DFT results

the reactant complex of the gas-phase oxidative addition Rh(C2H4)Cp + CH3CH2I → Rh(C2H4)(C2H5)CpI (singlet) was studied in r²SCAN-D4//ωB97X-D3(BJ) (remark: not checked against measurements), where its relative enthalpy at 298 K (vs. separated reactants) equals -101.8 kJ/mol.
Within ωB97X-D3(BJ), gaseous MoO2EtCl⁺ (doublet, cation of: chloro(ethyl)dioxomolybdenum) is found to have a Hirshfeld charge on Mo of 1.01 e, a Hirshfeld partial charge on each oxygen atom of -0.22 e, a Hirshfeld charge of the ethyl ligand of 0.47 e, a Hirshfeld charge on Cl of -0.04 e, a Hirshfeld Nα − Nβ for the Mo atom of 0.21 and a spin population (Hirshfeld) of each oxygen atom of 0.05.
The reaction OH* + pyrrole → NC4H4* + H2O on methylated a-SiO2 slab modeling SiOCH, bearing 2.8 Si-CH3 groups and 1.4 OH groups per nm² (surface cell area 1.45 nm², p = 10 Pa) was studied in transition-state theory on HSE06-D3(BJ)//r²SCAN+rVV10 (remark: r2SCAN+rVV10 missed its lab check on sticking probabilities; one patch of a glass that a learned potential made; the slab may have a lower form), where its log10 of the net rate per site in s⁻¹ at 150 °C, ignoring competing reactions equals -15.7, its log10 of the net rate per site in s⁻¹ at 250 °C, ignoring competing reactions equals -12.7, its log10 of the net rate per site in s⁻¹ at 350 °C, ignoring competing reactions equals -10.7 and its log10 of the net rate per site in s⁻¹ at 450 °C, ignoring competing reactions equals -9.2.
Within RPBE//rev-vdW-DF2, CH3CH2C(O)CHCHCCH* → CH3CHC(O)CHCHCCH* + H* on Mo(110) (remark: not checked against measurements) is found to have an energy of reaction with all species adsorbed separately of -0.09 eV.
Within HSE06 (relaxed in HSE06) + transition-state theory with r²SCAN prefactors, oxygen vacancy in amorphous In–Ga–O (In:Ga = 1:2) (180-atom model no. 8) (remark: a learned potential made the glass; not checked against measurements; corrected for the glass's own relaxation; a lower path may be missing) is found to have a log10 D (cm²/s) at 100 °C, q = +2 of -28.0, a log10 D (cm²/s) at 200 °C, q = +2 of -22.1, a log10 D (cm²/s) at 300 °C, q = +2 of -18.2 and a log10 D (cm²/s) at 400 °C, q = +2 of -15.5.
NH3 adsorbed on fluorinated rutile TiO2(110), with 5.2 terminal F and 5.2 bridging F per nm² (coverage 0.87 per nm², intact) was studied in r²SCAN+rVV10 (remark: not checked against measurements; depends on the slab's thickness; the surface is metastable, as it has a lower form), where its adsorption energy (negative if bound) equals -0.88 eV.
the Cu adatom on pseudomorphic 2 ML Pd/W(110) was studied in transition-state theory on RPBE with r²SCAN+rVV10's prefactor (remark: not checked against measurements; probably depends on the cell's size; the added element's arrangement is assumed; the prefactor is assumed, and may be tenfold off), where its rate constant kex(25 °C) per path for exchange with a surface atom equals 0.00011 s⁻¹, its rate constant kex(100 °C) per path for exchange with a surface atom equals 0.23 s⁻¹, its rate constant kex(250 °C) per path for exchange with a surface atom equals 1400 s⁻¹ and its rate constant kex(400 °C) per path for exchange with a surface atom equals 180000 s⁻¹.
Within rev-vdW-DF2, the reaction Al(Me-amd)* → Al* + Me-amd* on Ru(10-11) (Me-amd: N,N'-dimethylacetamidinate) (remark: this method puts whole depositions too far uphill) is found to have an energy of reaction with all species adsorbed separately of -0.17 eV.
the Al_Si substitution in the Ru(0001)/amorphous SiO2/Ru(0001) sandwich containing 1.1 extra O per nm² (interface 1, 2.6 Å from the electrode's outermost plane, site with 4 O neighbours, 10.5×10¹³ per cm²) was studied in r2SCAN (remark: one site in one model), where its number of electrons transferred from the defect to the electrode (Bader) equals -0.46, its Al–O bond length, the shortest bond of the Al atom equals 1.7 Å and its charge state of the Al atom by Bader charge partitioning equals 2.59 e.
I–Si bond cleavage in adsorbed SiI, leaving I* and Si*, on tetragonal MoSi2(112) with Si termination was studied in rev-vdW-DF2, where its length of the breaking Si-I bond in the transition state equals 2.60 Å, its magnitude of the TS imaginary frequency with the slab atoms held fixed equals 27 1/cm, its net Bader charge of the adsorbate at the transition state equals -0.15 e and its ZPE(TS) − ZPE(reactant state) equals 0.00 eV.
Within r²SCAN on r²SCAN+rVV10 geometries, a C atom (bonded to 3 H and C) of gaseous 1-methylcyclopentadiene (MeCpH) (free molecule) is found to have an initial-state Bader charge of C (no core hole) of 0.00 e and a Bader charge of C with the core hole (hole charge included) of -1.11 e.
The reaction Ru(cymene)(chd) → Ru(cymene)* + chd (Ru(cymene)(chd) = (1,3-cyclohexadiene)(p-cymene)ruthenium) on amorphous Si3N4 with 4.3 NH2 and 4.3 NH per nm² (1.16 nm² cell) was studied in HSE06-D3(BJ)//r²SCAN+rVV10 (remark: r2SCAN+rVV10 missed its lab check on barriers; a lower path may exist; its edge-sharing tetrahedra may be unusually reactive; one patch of a glass that a learned potential made; the slab has a lower form), where its activation energy Ea referenced to the adsorbed state equals 3.09 eV and its transition-state level, with the zero of energy at the separated reactants equals 1.93 eV.